DFT results

| crystal | symmetry | system | experiment | method | remark | result |
|---|---|---|---|---|---|---|
| GeSb4S7 | P21/m | (001) surface, ending in S over Sb, from the bulk band edges | - | HSE | - | electron affinity 4.2 eV |
| MgxZn1−xSiAs2 (x = 0.5) | I-42d | configurationally random alloy | - | r²SCAN | - | mean nearest neighbour distances (Mg–As) 2.59 Å; mean nearest neighbour distances (Zn–As) 2.48 Å |
| BaMoO3(SeO3) | P2_1/c | native O interstitial (O_i) | - | HSE | - | transition level above valence band (+2/+1) 0.69 eV; transition level below conduction band (+2/+1) 3.73 eV; transition level above valence band (+1/0) 1.30 eV; transition level below conduction band (+1/0) 3.12 eV; transition level above valence band (0/-2) 2.52 eV; transition level below conduction band (0/-2) 1.90 eV |
| SrMgSi | Pnma | Mg monovacancy (V_Mg) | - | HSE | - | transition level above valence band (0/-1) 0.00 eV; transition level below conduction band (0/-1) 0.35 eV; transition level above valence band (-1/-2) 0.03 eV; transition level below conduction band (-1/-2) 0.32 eV |
| stillwellite-type LaSiBO5 | P3_1 | Eu-for-La substitution (Eu_La) | - | r2SCAN with HSE06 band edges | - | emission width at 300 K (electron capture at charge 0) 0.61 eV |
| BaPr2Sc2O7 | P4_2/mnm | N-for-O substitution (N_O), site 8j at 0.31 0.31 0.29 | - | HSE | further charges may be stable; 4f levels left out | transition level above valence band (+3/+2) 1.10 eV; transition level below conduction band (+3/+2) 4.08 eV; transition level above valence band (+2/+1) 1.43 eV; transition level below conduction band (+2/+1) 3.74 eV; transition level above valence band (+1/0) 1.66 eV; transition level below conduction band (+1/0) 3.52 eV |
| In2Ti2O7 | C2/m | Cl-for-O substitution (Cl_O), site 8j at 0.23 0.17 0.21 | - | HSE | further charges may be stable | transition level above valence band (+1/0) 4.00 eV; transition level below conduction band (+1/0) 0.86 eV |
| orthorhombic-I ZrO2 | Pbca | (112) surface, ending in O over 2 O | ZrO2 (monoclinic, P21/c): mean surface energy 1.9 J/m² (surface enthalpy, derived from experimental data) | r²SCAN | - | surface energy 1.2 J/m2 |
| UAsTe | I4/mmm | - | - | r²SCAN | - | states at Fermi level with spin-orbit coupling 0.74 per eV per atom |
| La2Ti4O11(001) | C2/c | terminated by 2 O, with LaTiO beneath | - | r²SCAN | - | surface energy 0.9 J/m2 |
| Ag6W3O8(TeO3)4 | C2/c | Ag monovacancy (V_Ag), site 8f at 0.18 0.18 0.98 | - | r2SCAN with HSE06 band edges | further charges may be stable | unpaired electrons (charge 0) 1; unpaired electrons (charge -1) 0.00 |
| CaTe3O8 | C2/c | C-for-O substitution (C_O), site 8f at 0.1 0.24 0.12 | - | r2SCAN with HSE06 band edges | - | unpaired electrons (charge +4) 0.00; unpaired electrons (charge +2) 0.00; unpaired electrons (charge +1) 1; unpaired electrons (charge 0) 0.00; unpaired electrons (charge -2) 0.00 |
| 4H-SiC | P63mc | Sc on Si's site | SiC (6H, P63mc): defect level above the valence band 0.55 eV (for Sc, acceptor, thermal ionisation energy, one of two values, Hall or admittance spectroscopy), defect level above the valence band 0.24 eV (for Sc, acceptor) | HSE | - | transition level above valence band (0/-1) 0.47 eV; transition level below conduction band (0/-1) 2.67 eV |
| Sc4BiSb3 | I4/mmm | neutral Bi monovacancy (V_Bi), Bi-rich | - | r2SCAN+rVV10 | - | defect formation energy 2.9 eV |
| HfTi7N8 | Fm-3m | Hf and Ti on each other's sites, charge: 0 | - | r²SCAN | - | energy to exchange two nearby atoms -0.12 eV |
| orthorhombic LaInO3 | - | In monovacancy (V_In) | - | r2SCAN with HSE06 band edges | - | transition level above valence band (-2/-3) 1.14 eV; transition level below conduction band (-2/-3) 3.16 eV |